Relaxed structures from a DFT study of RuCp2 adsorbed on β-Si3N4(0001) with 6.0 NH2 and 6.0 NH per nm²

They can include metastable forms and reference structures, such as a clean host or a free molecule. Learned potentials proposed many of the starting structures, and made any amorphous part.

A slab (C10H55N69RuSi45), relaxed in r2SCAN+rVV10 with the first 60 atoms held:
180
Lattice="13.1581 0 0 -6.5791 11.3953 0 0 0 30" pbc="T T F"
H 10.907 0.976 5
H 6.859 1.361 5
H 1.971 1.461 5
H 4.328 4.775 5
H 0.28 5.159 5
H 8.55 5.26 5
H -2.251 8.573 5
H 6.859 8.957 5
H 1.971 9.058 5
H 4.546 1.866 5.36
H -0.657 2.727 5.36
H 9.268 3.005 5.359
H -2.033 5.664 5.36
H 5.922 6.525 5.36
H 2.689 6.803 5.359
H 4.546 9.463 5.36
H -0.657 10.323 5.36
H -3.89 10.602 5.359
N 8.772 0 6.197
Si 10.487 0.212 6.197
Si 7.731 1.379 6.197
Si 1.52 2.207 6.197
N -0.203 2.392 6.197
N 4.609 2.426 6.197
N 8.752 2.779 6.197
N 2.193 3.798 6.197
Si 3.908 4.011 6.197
Si 1.152 5.177 6.197
Si 8.099 6.006 6.197
N -1.97 6.225 6.197
N 6.376 6.191 6.197
N 2.173 6.577 6.197
N -4.386 7.597 6.197
Si -2.672 7.809 6.197
Si 7.731 8.975 6.197
Si 1.52 9.804 6.197
N -0.203 9.989 6.197
N 4.609 10.023 6.197
N -4.406 10.375 6.197
N 4.386 0 7.649
N 10.985 1.02 7.649
N 1.97 1.372 7.649
N 6.782 1.406 7.649
Si 5.059 1.591 7.649
Si -1.152 2.42 7.649
Si 9.251 3.586 7.649
N -2.193 3.799 7.649
N 4.406 4.818 7.649
N 0.203 5.205 7.649
N 8.549 5.171 7.649
Si -1.52 5.389 7.649
Si 5.427 6.218 7.649
Si 2.672 7.384 7.649
N 4.386 7.597 7.649
N -2.173 8.617 7.649
N 1.97 8.969 7.649
N 6.782 9.003 7.649
Si 5.059 9.188 7.649
Si -1.152 10.017 7.649
Si -3.908 11.183 7.649
N 8.772 0 9.132
Si 10.493 0.201 9.102
Si 7.738 1.39 9.102
Si 1.506 2.208 9.102
N -0.219 2.392 9.095
N 4.617 2.412 9.096
N 8.76 2.792 9.095
N 2.192 3.799 9.131
Si 3.913 3.999 9.102
Si 1.158 5.189 9.103
Si 8.085 6.007 9.102
N -1.962 6.211 9.095
N 6.36 6.19 9.095
N 2.181 6.59 9.095
N -4.386 7.597 9.131
Si -2.664 7.797 9.101
Si 7.739 8.987 9.102
Si 1.506 9.805 9.101
N -0.219 9.989 9.095
N 4.617 10.01 9.095
N -4.399 10.39 9.095
N 10.99 1.004 10.556
N 1.951 1.378 10.557
N 6.795 1.42 10.557
Si 5.074 1.588 10.558
Si -1.163 2.41 10.556
Si 9.246 3.602 10.556
N -2.194 3.799 10.649
N 4.41 4.802 10.556
N 0.215 5.221 10.558
N 8.53 5.174 10.556
Si -1.505 5.386 10.557
Si 5.416 6.206 10.556
Si 2.669 7.399 10.556
N 4.387 7.597 10.649
N -2.167 8.598 10.554
N 1.954 8.973 10.555
N 6.794 9.015 10.555
Si 5.075 9.185 10.556
Si -1.163 10.004 10.557
Si -3.915 11.2 10.558
N 4.385 0 10.656
N -0.159 2.422 11.938
N 4.564 2.455 11.941
N 8.752 2.728 11.94
N 6.419 6.214 11.939
N -2.021 6.25 11.938
N 2.177 6.524 11.94
N -0.15 10.022 11.936
N 4.567 10.053 11.938
N -4.411 10.322 11.939
Si 10.48 0.229 12.02
Si 7.726 1.364 12.017
Si 1.536 2.212 12.021
Si 3.897 4.027 12.02
Si 1.143 5.164 12.022
Si 8.114 6.005 12.019
Si -2.687 7.823 12.016
Si 7.72 8.958 12.019
Si 1.545 9.807 12.017
N 8.775 0.002 12.184
N 2.192 3.801 12.183
N 8.767 7.595 12.182
H 4.135 1.824 12.617
H 9.509 2.683 12.622
H -0.5 3.095 12.623
H -2.434 5.617 12.621
H 2.94 6.468 12.614
H 6.077 6.891 12.62
H 4.155 9.421 12.624
H -3.644 10.258 12.61
H -0.475 10.72 12.604
N 10.918 1.131 13.429
N 6.722 1.288 13.425
N 2.104 1.379 13.42
N 4.334 4.929 13.429
N 0.143 5.1 13.43
N 8.676 5.178 13.431
N -2.246 8.746 13.397
N 6.722 8.883 13.429
N 2.113 8.976 13.422
H 1.839 8.012 13.546
H -1.279 9.013 13.503
H 1.811 0.424 13.562
H 11.897 1.334 13.569
H 6.063 2.039 13.573
H 8.363 4.228 13.57
H 5.314 5.13 13.567
H -0.525 5.848 13.56
H 6.064 9.631 13.591
H 10.479 0.813 14.282
H 7.211 1.044 14.276
H 2.104 1.902 14.284
H 3.897 4.609 14.282
H 0.634 4.891 14.288
H 8.612 5.718 14.282
H -2.655 8.502 14.288
H 7.194 8.604 14.276
H 2.056 9.502 14.283
H -1.948 11.325 14.487
H 0.062 8.291 15.152
H -4.129 10.035 15.397
C -2.287 11.296 15.511
C -3.439 10.609 15.998
H -2.095 7.016 16.142
C -0.277 8.322 16.176
C 4.909 0.559 16.619
H 5.798 1.169 16.578
C -1.423 7.651 16.701
Ru -1.666 9.804 16.985
C 0.351 9.024 17.25
H 1.247 9.622 17.18
C -3.536 10.84 17.405
C 4.14 0.276 17.79
C -1.504 7.939 18.098
H -4.303 10.459 18.061
C -0.405 8.787 18.438
H 4.347 0.632 18.788
H -2.256 7.573 18.779
H -0.183 9.177 19.419
